Simulation summary

When orthorhombic Mg2GeS4 (space group Pnma, orthorhombic) (temperature: 300) is calculated with Boltzmann equation in PET-MAD, on a structure that the potential relaxed and DFT didn't, the relative coherence contribution to the lattice thermal conductivity at 300 K (BTE, machine-learned potential) is 8 %, the 4-phonon scattering normalised by total scattering for heat-transporting modes at 300 K (phonon Boltzmann equation, MLFF) is 5 % and the MLIP-BTE mean free path Λ_50 at 50% thermal conductivity accumulation at 300 K is 36.2 nm.
We ran Boltzmann equation in PET-MAD, on a structure that the potential relaxed and DFT didn't on La2O2Te (space group I4/mmm) (temperature: 300) and found that its relative coherence contribution to the lattice thermal conductivity at 300 K (BTE, machine-learned potential) is 1 %, its 4-phonon scattering normalised by total scattering for heat-transporting modes at 300 K (phonon Boltzmann equation, MLFF) is 11 % and its MLIP-BTE mean free path Λ_50 at 50% thermal conductivity accumulation at 300 K is 34.4 nm.
We ran Boltzmann equation in PET-MAD, on a structure that the potential relaxed and DFT didn't on PtGeSe (space group P213) (temperature: 300) and found that its relative coherence contribution to the lattice thermal conductivity at 300 K (BTE, machine-learned potential) is 1 %, its 4-phonon scattering normalised by total scattering for heat-transporting modes at 300 K (phonon Boltzmann equation, MLFF) is 2 % and its MLIP-BTE mean free path Λ_50 at 50% thermal conductivity accumulation at 300 K is 126.8 nm.
When monoclinic PtGeO4 (space group P2/m, monoclinic) (temperature: 300) is calculated with Boltzmann equation in PET-MAD, on a structure that the potential relaxed and DFT didn't, the relative coherence contribution to the lattice thermal conductivity at 300 K (BTE, machine-learned potential) is 1 %, the 4-phonon scattering normalised by total scattering for heat-transporting modes at 300 K (phonon Boltzmann equation, MLFF) is 9 % and the MLIP-BTE mean free path Λ_50 at 50% thermal conductivity accumulation at 300 K is 51.4 nm.
When orthorhombic K2AgP (space group Cmcm, orthorhombic) (temperature: 300) is calculated with Boltzmann equation in PET-MAD, on a structure that the potential relaxed and DFT didn't, the relative coherence contribution to the lattice thermal conductivity at 300 K (BTE, machine-learned potential) is 9 %, the 4-phonon scattering normalised by total scattering for heat-transporting modes at 300 K (phonon Boltzmann equation, MLFF) is 17 % and the MLIP-BTE mean free path Λ_50 at 50% thermal conductivity accumulation at 300 K is 8.9 nm.
When orthorhombic BaPt2O4 (space group Pnma, orthorhombic) (temperature: 300) is calculated with Boltzmann equation in PET-MAD, on a structure that the potential relaxed and DFT didn't, the relative coherence contribution to the lattice thermal conductivity at 300 K (BTE, machine-learned potential) is 2 %, the 4-phonon scattering normalised by total scattering for heat-transporting modes at 300 K (phonon Boltzmann equation, MLFF) is 4 % and the MLIP-BTE mean free path Λ_50 at 50% thermal conductivity accumulation at 300 K is 22.1 nm.
When tetragonal sodium tetrafluoroborate (space group I41/a, tetragonal) (temperature: 300) is calculated with Boltzmann equation in PET-MAD, on a structure that the potential relaxed and DFT didn't, the relative coherence contribution to the lattice thermal conductivity at 300 K (BTE, machine-learned potential) is 40 %, the 4-phonon scattering normalised by total scattering for heat-transporting modes at 300 K (phonon Boltzmann equation, MLFF) is 24 % and the MLIP-BTE mean free path Λ_50 at 50% thermal conductivity accumulation at 300 K is 1.5 nm.
We ran Boltzmann equation in PET-OMat, on a structure that the potential relaxed and DFT didn't on monoclinic SrCo2PtO6 (space group C2/m, monoclinic) (temperature: 300) and found that its relative coherence contribution to the lattice thermal conductivity at 300 K (BTE, machine-learned potential) is 1 %, its 4-phonon scattering normalised by total scattering for heat-transporting modes at 300 K (phonon Boltzmann equation, MLFF) is 4 % and its MLIP-BTE mean free path Λ_50 at 50% thermal conductivity accumulation at 300 K is 28.0 nm.
We ran Boltzmann equation in PET-MAD, on a structure that the potential relaxed and DFT didn't on monoclinic BaSr2Br5Cl (space group Pm, monoclinic) (temperature: 300) and found that its relative coherence contribution to the lattice thermal conductivity at 300 K (BTE, machine-learned potential) is 38 %, its 4-phonon scattering normalised by total scattering for heat-transporting modes at 300 K (phonon Boltzmann equation, MLFF) is 14 % and its MLIP-BTE mean free path Λ_50 at 50% thermal conductivity accumulation at 300 K is 4.5 nm.
We ran Boltzmann equation in PET-MAD, on a structure that the potential relaxed and DFT didn't on BiScS3 (space group R-3) (temperature: 300) and found that its relative coherence contribution to the lattice thermal conductivity at 300 K (BTE, machine-learned potential) is 12 %, its 4-phonon scattering normalised by total scattering for heat-transporting modes at 300 K (phonon Boltzmann equation, MLFF) is 8 % and its MLIP-BTE mean free path Λ_50 at 50% thermal conductivity accumulation at 300 K is 30.1 nm.
When H-lanthanum borate (space group P21/m, monoclinic) (temperature: 300) is calculated with Boltzmann equation in PET-MAD, on a structure that the potential relaxed and DFT didn't, the relative coherence contribution to the lattice thermal conductivity at 300 K (BTE, machine-learned potential) is 20 %, the 4-phonon scattering normalised by total scattering for heat-transporting modes at 300 K (phonon Boltzmann equation, MLFF) is 14 % and the MLIP-BTE mean free path Λ_50 at 50% thermal conductivity accumulation at 300 K is 6.8 nm.
We ran Boltzmann equation in PET-MAD, on a structure that the potential relaxed and DFT didn't on rhombohedral Cs3Cu3P2 (space group R-3m, rhombohedral) (temperature: 300) and found that its relative coherence contribution to the lattice thermal conductivity at 300 K (BTE, machine-learned potential) is 13 %, its 4-phonon scattering normalised by total scattering for heat-transporting modes at 300 K (phonon Boltzmann equation, MLFF) is 12 % and its MLIP-BTE mean free path Λ_50 at 50% thermal conductivity accumulation at 300 K is 8.6 nm.